* V4GaTe4Se4 [F-43m, no. 216]: r2SCAN meta-GGA mean Bader basin volume (Ga) 17.3 Å³, mean Bader basin volume (V) 10.9 Å³, mean Bader basin volume (Te) 32.7 Å³, mean Bader basin volume (Se) 29.7 Å³
* VZnMg14O16 [P4/mmm, no. 123]: r2SCAN+U mean Bader basin volume (Mg) 4.5 Å³, mean Bader basin volume (Zn) 8.5 Å³, mean Bader basin volume (V) 9.3 Å³, mean Bader basin volume (O) 13.7 Å³
* ordered TiMnIrGa0.5Al0.5 [C222, no. 21]: r2SCAN meta-GGA mean Bader basin volume (Ti) 9.6 Å³, mean Bader basin volume (Mn) 12.7 Å³, mean Bader basin volume (Ir) 25.2 Å³, mean Bader basin volume (Ga) 13.5 Å³, mean Bader basin volume (Al) 6.9 Å³
* CoY3La [Pm-3m, no. 221]: r2SCAN meta-GGA mean Bader basin volume (La) 39.4 Å³, mean Bader basin volume (Y) 24.4 Å³, mean Bader basin volume (Co) 40.3 Å³
* PdCaTe [P63/mmc, no. 194]: r2SCAN meta-GGA mean Bader basin volume (Ca) 14.3 Å³, mean Bader basin volume (Pd) 24.7 Å³, mean Bader basin volume (Te) 33.3 Å³
* Zn6Au2Mn [C2/m, no. 12]: r2SCAN meta-GGA mean Bader basin volume (Mn) 11.8 Å³, mean Bader basin volume (Au) 20.9 Å³, mean Bader basin volume (Zn) 13.5 Å³
* C12H14Cl2I4N2Pb [P21/c, no. 14]: r2SCAN+rVV10 mean Bader basin volume (N) 13.6 Å³, mean Bader basin volume (H) 5.2 Å³, mean Bader basin volume (Pb) 26.3 Å³, mean Bader basin volume (C) 11.2 Å³, mean Bader basin volume (I) 53.0 Å³, mean Bader basin volume (Cl) 31.8 Å³
* BaP2 [P21/c]: r2SCAN+rVV10 mean Bader basin volume (Ba) 27.1 Å³, mean Bader basin volume (P) 26.4 Å³
* Ca6Al2O [C2/m]: r2SCAN meta-GGA mean Bader basin volume (Ca) 16.9 Å³, mean Bader basin volume (Al) 56.9 Å³, mean Bader basin volume (O) 16.2 Å³
* FeCrMo [R-3m, no. 166]: r2SCAN meta-GGA mean Bader basin volume (Mo) 15.6 Å³, mean Bader basin volume (Cr) 11.2 Å³, mean Bader basin volume (Fe) 11.8 Å³
* Mg2Ba2RbF9 [R3m, no. 160]: r2SCAN meta-GGA mean Bader basin volume (Rb) 21.6 Å³, mean Bader basin volume (Ba) 22.5 Å³, mean Bader basin volume (Mg) 4.5 Å³, mean Bader basin volume (F) 13.9 Å³
* orthorhombic gallium ferrite: r2SCAN+U mean Bader basin volume (Fe) 7.8 Å³, mean Bader basin volume (Ga) 7.7 Å³, mean Bader basin volume (O) 12.3 Å³
* PtPdZr [Cmcm, no. 63]: r2SCAN meta-GGA mean Bader basin volume (Zr) 12.8 Å³, mean Bader basin volume (Pd) 17.6 Å³, mean Bader basin volume (Pt) 21.9 Å³
* Cu4O(AsO4)2 [P-1]: r2SCAN+U mean Bader basin volume (Cu) 10.4 Å³, mean Bader basin volume (As) 7.7 Å³, mean Bader basin volume (O) 13.8 Å³
* Al2PtLa [Cmcm, no. 63]: r2SCAN meta-GGA mean Bader basin volume (La) 23.7 Å³, mean Bader basin volume (Pt) 36.1 Å³, mean Bader basin volume (Al) 12.9 Å³
* C12H30Cl2N2NiO6 [P-1, no. 2]: r2SCAN+rVV10 mean Bader basin volume (N) 8.4 Å³, mean Bader basin volume (H) 5.2 Å³, mean Bader basin volume (Ni) 8.9 Å³, mean Bader basin volume (C) 7.3 Å³, mean Bader basin volume (O) 14.1 Å³, mean Bader basin volume (Cl) 33.4 Å³
* Al2V3N [P4132, no. 213]: r2SCAN meta-GGA mean Bader basin volume (V) 11.2 Å³, mean Bader basin volume (Al) 11.6 Å³, mean Bader basin volume (N) 10.0 Å³
* ZnNb8 [I4/mmm, no. 139]: r2SCAN meta-GGA mean Bader basin volume (Nb) 17.8 Å³, mean Bader basin volume (Zn) 16.6 Å³
* Y3Ba2S6 [C2/m, no. 12]: r2SCAN+rVV10 mean Bader basin volume (Ba) 27.4 Å³, mean Bader basin volume (Y) 14.8 Å³, mean Bader basin volume (S) 33.1 Å³
* PtMg2SrGe [I4mm, no. 107]: r2SCAN meta-GGA mean Bader basin volume (Sr) 19.7 Å³, mean Bader basin volume (Mg) 7.2 Å³, mean Bader basin volume (Pt) 41.1 Å³, mean Bader basin volume (Ge) 37.1 Å³
* Pt4Zn7Ga [P-1]: r2SCAN meta-GGA mean Bader basin volume (Pt) 20.1 Å³, mean Bader basin volume (Zn) 12.0 Å³, mean Bader basin volume (Ga) 13.8 Å³
* MgBaH4 [Cmcm, no. 63]: r2SCAN meta-GGA mean Bader basin volume (Ba) 26.0 Å³, mean Bader basin volume (Mg) 5.8 Å³, mean Bader basin volume (H) 12.3 Å³
* RbGeB3O7 [Pna21, no. 33]: r2SCAN meta-GGA mean Bader basin volume (Rb) 27.4 Å³, mean Bader basin volume (Ge) 7.5 Å³, mean Bader basin volume (B) 1.4 Å³, mean Bader basin volume (O) 16.3 Å³
* ZnLi6I8 [Fm-3m, no. 225]: r2SCAN+rVV10 mean Bader basin volume (Li) 4.1 Å³, mean Bader basin volume (Zn) 13.4 Å³, mean Bader basin volume (I) 47.2 Å³
* Zn4Zr3 [I4/mmm, no. 139]: r2SCAN meta-GGA mean Bader basin volume (Zr) 18.6 Å³, mean Bader basin volume (Zn) 17.2 Å³
* Co11Y3B4 [P6/mmm, no. 191]: r2SCAN meta-GGA mean Bader basin volume (Y) 13.7 Å³, mean Bader basin volume (Co) 12.5 Å³, mean Bader basin volume (B) 8.5 Å³
* Np3CeK3S8 [R-3m, no. 166]: r2SCAN+rVV10 mean Bader basin volume (K) 21.7 Å³, mean Bader basin volume (Ce) 19.4 Å³, mean Bader basin volume (Np) 20.8 Å³, mean Bader basin volume (S) 34.0 Å³
* Sn5Ba [P6/mmm, no. 191]: r2SCAN meta-GGA mean Bader basin volume (Ba) 28.9 Å³, mean Bader basin volume (Sn) 30.7 Å³
* V3Mg4CaO12 [Cc, no. 9]: r2SCAN+U mean Bader basin volume (Ca) 11.1 Å³, mean Bader basin volume (Mg) 4.7 Å³, mean Bader basin volume (V) 7.6 Å³, mean Bader basin volume (O) 14.6 Å³
* Al3V4Y2N3 [C2/c, no. 15]: r2SCAN meta-GGA mean Bader basin volume (Y) 14.1 Å³, mean Bader basin volume (V) 11.1 Å³, mean Bader basin volume (Al) 20.1 Å³, mean Bader basin volume (N) 11.3 Å³
* Nb2O14S3 [Pna21, no. 33]: r2SCAN meta-GGA mean Bader basin volume (Nb) 9.8 Å³, mean Bader basin volume (S) 3.4 Å³, mean Bader basin volume (O) 16.2 Å³
* NaCl-type erbium arsenide: r2SCAN meta-GGA mean Bader basin volume (Er) 15.9 Å³, mean Bader basin volume (As) 31.6 Å³